Simulation summary

AlClI2* dissociation to AlI2* + Cl* on the (110) face of Al-terminated D0₂₃ (ZrAl3-type) ZrAl3; rev-vdW-DF2; aluminum-chlorine distance in the activated complex (bond being broken): 3.02 angstrom; abs(ν_imag) at the TS, rigid slab: 68 cm⁻¹; q_Bader(ads) at the TS: -1.41 e; zero-point energy correction to the forward activation energy: -0.01 eV
Cl loss from adsorbed Al(CH3)2Cl to give Al(CH3)2* and Cl* on the Al/Sc termination of Al3Sc(111) after preadsorption of 5.2 I atoms nm⁻², slab cell with a surface area of 1.16 nm²; rev-vdW-DF2 (remark: the saddle has no imaginary mode on a rigid slab); aluminum-chlorine distance in the activated complex (bond being broken): 3.35 angstrom; q_Bader(ads) at the TS: -0.11 e; zero-point energy correction to the forward activation energy: -0.01 eV
the reaction Al(CH3)2Cl* → Al(CH3)2* + Cl* on Al/Rh-terminated RhAl(110) precovered with 11.9 F per nm², 1.01 nm² cell; rev-vdW-DF2 (remark: the layer has a lower arrangement that the search missed; the surface itself rearranges; may include a further rebuilding of the surface); aluminum-chlorine distance in the activated complex (bond being broken): 2.82 angstrom; abs(ν_imag) at the TS, rigid slab: 94 cm⁻¹; q_Bader(ads) at the TS: 0.33 e; zero-point energy correction to the forward activation energy: -0.04 eV
reaction AlCl* → Al* + Cl* on Al/Cu-terminated η2-CuAl(001) (axes b < c < a); rev-vdW-DF2; aluminum-chlorine distance in the activated complex (bond being broken): 3.21 angstrom; abs(ν_imag) at the TS, rigid slab: 64 cm⁻¹; q_Bader(ads) at the TS: -0.53 e; zero-point energy correction to the forward activation energy: -0.01 eV
reaction Al(CH3)2Cl* → Al(CH3)2* + Cl* on Al-terminated RuAl(100) precovered with 1.9 tmm per nm², 1.07 nm² cell, tmm: trimethylenemethane; rev-vdW-DF2 (remark: the barrier may be too high, as the path starts above the reactants' lowest state; the program warned about an electronic state); aluminum-chlorine distance in the activated complex (bond being broken): 3.02 angstrom; abs(ν_imag) at the TS, rigid slab: 58 cm⁻¹; q_Bader(ads) at the TS: -0.37 e; zero-point energy correction to the forward activation energy: 0.02 eV
reaction AlCl3* → AlCl2* + Cl* on Al-terminated γ-TiAl(110) precovered with 17.5 F per nm², slab cell with a surface area of 1.37 nm²; rev-vdW-DF2 (remark: the layer has a lower arrangement that the search missed; the saddle has no imaginary mode on a rigid slab; the surface itself rearranges; the layer rearranges into a lower form than its reference; the search may have missed a lower arrangement of the layer; may include a further rebuilding of the surface); aluminum-chlorine distance in the activated complex (bond being broken): 2.46 angstrom; q_Bader(ads) at the TS: 0.09 e; zero-point energy correction to the forward activation energy: -0.01 eV
reaction Al(CH3CH(CH2)CH3)3Cl* → Al(CH3CH(CH2)CH3)3* + Cl* on Al/Cu-terminated θ-CuAl2(101); rev-vdW-DF2; aluminum-chlorine distance in the activated complex (bond being broken): 4.05 angstrom; abs(ν_imag) at the TS, rigid slab: 45 cm⁻¹; q_Bader(ads) at the TS: -0.89 e; zero-point energy correction to the forward activation energy: 0.01 eV